LAK ΔSCF on r2SCAN geometries run on o-Hf0.5Zr0.5O2 layer with TiN(111) contacts on both sides and a surplus of 5.6 O atoms per nm², Hf atom (bonded to 6 O at 2.00 to 2.34 Å and 1 Cl at 2.62 Å; bonded to the added Cl; 2.9 Å into the orthorhombic Hf0.5Zr0.5O2 from the electrode's outer plane that the polarization points towards) at interstitial Cl (1.5 Å into the orthorhombic Hf0.5Zr0.5O2 from the electrode's outer plane that the polarization points towards) in a stack (remark: atoms' shifts narrowly missed their lab check; one small model of the interface; the oxide has a head-to-head domain wall; includes a wider rearrangement of the stack; atoms move off their sites; without the defect, a final state screened by an electron from the metal, up to 1 eV under the poorly screened one; a final state screened by an electron from the metal, up to 1 eV under the poorly screened one; the frozen core made Hf's shifts 21% too large in test molecules) finished: E_B(Hf 4f, with defect) − E_B(Hf 4f, same atom without defect) = -0.05 eV
RPBE on r2SCAN geometries run on IrSi (Pnma), Fe migration by the interstitial mechanism, axes b < a < c (remark: not checked against measurements) finished: migration energy along [010] = 1.99 eV, migration barrier within the (100) plane = 2.08 eV, 3D migration barrier = 2.13 eV, transition-state solution energy of Fe, highest saddle, vs. elemental bulk Fe = 3.14 eV
r2SCAN-D4/SMD//B3LYP-D4 with 12 explicit outer waters run on solution-phase reaction H3PO4 + [Ti(PO4)(OH)3(H2O)]²⁻ → H2O + [Ti(HPO4)2(OH)2(H2O)]²⁻ (solvent: water), ligand, in any protonation state: phosphate (remark: not checked against measurements, and ωB97M-V/SMD's mean absolute error on binding constants is 2.5 log units) finished: log10 equilibrium constant (25 °C) = 4.0
transition-state theory with Eckart tunneling on PBE0-D3(BJ)//ωB97X-D3(BJ) run on bimolecular gas-phase abstraction step NH2 + SiCl(CH3)3 → NH3 + SiCl(CH2)(CH3)2 finished: log₁₀ of the rate coefficient in cm³ molecule⁻¹ s⁻¹ at 100 °C in the high-pressure limit = -14.9, log₁₀ of the rate coefficient in cm³ molecule⁻¹ s⁻¹ at 200 °C in the high-pressure limit = -14.6, log₁₀ of the rate coefficient in cm³ molecule⁻¹ s⁻¹ at 300 °C in the high-pressure limit = -14.3, log₁₀ of the rate coefficient in cm³ molecule⁻¹ s⁻¹ at 400 °C in the high-pressure limit = -14.1
RPBE-D3//r2SCAN+rVV10 run on ZrCl4/Si(111):F, with each top-layer Si bonded to a single F, coverage 0.87 per nm², reacted: split into ZrFCl3 (with F from the surface, on F) and Cl (on Si), 1 Zr-Cl bond opened (remark: not checked against measurements; an idealized termination; other products may be lower) finished: adsorption energy of the reacted state relative to the gas-phase molecule (negative if exothermic) = -0.24 eV
HSE06 run on W on Si's site near the interface of Si4O5N2 on Si(001), 1.4 Å into the amorphous Si4O5N2 from interface 2, at a site bonded to 1 N + 3 O (remark: one site in one model; one charge is only metastable; includes a wider rearrangement of the stack; this method missed its lab check) finished: thermodynamic charge-state transition energy (+2/+1) from the top of the silicon valence band = -0.65 eV, E_C − E_t (+2/+1, Si) = 1.78 eV, ε(+2/+1) − E_VBM, a-Si4O5N2 = 1.60 eV, trap depth below the conduction band of amorphous Si4O5N2, +2/+1 transition = 4.40 eV
ωB97M-V/C-PCM//B3LYP-D4 run on aqueous cleavage of the Si-C bond of Si(OH)3-CH2F (a cluster model of a low-k film, as made or after a plasma) by acid hydrolysis with H3O⁺, 3 further explicit waters, etchant at 1 mol/L, associative path (remark: this method missed its lab check; probably too high, as the hydronium must stay beside the bond) finished: ΔG‡ at 25 °C (maximum rise in G from the reactants or any prior minimum) = 193.3 kJ/mol, base-10 logarithm of the per-bond Eyring rate in s⁻¹ at 25 °C and an etchant concentration of 1 mol L⁻¹ = -21.1
r2SCAN molecular dynamics run on uncovered TiN(100) substrate, one impact of a neutral 25 eV F atom, incident along the normal, aimed at a point 0.1 Å from the highest Ti atom, on a line that passes 0.10 Å from Ti 0.2 Å below the top and 0.10 Å from N 2.2 Å below the top, slab at 0 K (remark: one trajectory, not a mean) finished: max. F depth relative to the highest host atom (positive below, negative above) = -0.89 Å, distance of closest approach between the projectile and any N atom = 2.24 Å, distance of closest approach between the projectile and any Ti atom = 1.10 Å, maximum E_recoil over all Ti atoms of the slab = 17.32 eV, maximum E_recoil over all N atoms of the slab = 3.18 eV
r2SCAN+rVV10 run on (010) YF3 with one additional YF3 unit, reaction Y(acac)2* + F* + Hacac(g) → Y(acac)3* + HF(g) at the added Y atom (originally bonded to 6 F), 1.66 nm² cell (remark: not checked against measurements) finished: ΔE of ligand uptake = 0.17 eV
r2SCAN ΔSCF run on amorphous In-Ga-Zn oxide (In:Ga:Zn = 1:3:6), Zn atom (with a share of the trapped electrons; neighbours O at 1.92, 2.01 and 2.16 Å; nearest metal Zn at 2.43 Å; 1.52 Å from the defect) at an O vacancy (charge 0; the missing O was bonded to 1 Ga and 3 Zn; nearest metals Zn at 1.5 Å, Ga at 2.2 Å, Zn at 2.4 Å, Zn at 2.6 Å and Ga at 3.1 Å) (remark: not checked against measurements; a learned potential made the glass; it may ionize in a larger cell) finished: Zn 2p core-level shift (CLS) from the mean Zn binding energy in the pristine film = -0.51 eV
DD-r2SCAN run on monoclinic ZrO2 (P21/c), Si on Zr's site next to Ti on Zr's site, in its lowest form at each charge (remark: the supercell may bias an open shell's anisotropy; not checked against measurements) finished: slope of defect formation energy vs. (001) biaxial tensile strain, charge state -1, Fermi level at VBM = 170 meV/%, slope of defect formation energy vs. tensile strain, uniaxial stress along [100], charge -1, Fermi level at the valence band edge = -13 meV/%
r2SCAN on HSE06 geometries run on HfZrO4 (Pc), La on Zr's site next to Sr on Hf's site, polar orthorhombic phase, Hf and Zr in alternate (001) planes, charge 0, spin 1/2, about C1 symmetry, nucleus: O with 1 Zr at 2.03 Å, 1 Hf at 2.07 Å, 1 O at 2.26 Å and 1 La at 2.59 Å, 2.26 Å from the atom with the most spin (remark: the defect's images may have set the spin's place) finished: C_Q(¹⁷O) = -6.75 MHz, integrated spin magnetization in the atom's Voronoi volume = 0.416 electrons